First-principles data

trigonal VW<sub>2</sub>CN<sub>2</sub> in P3m1 by rSCAN (remark: doubtful: it includes the strain energy of another functional's geometry) -> formation energy -0.59 eV per atom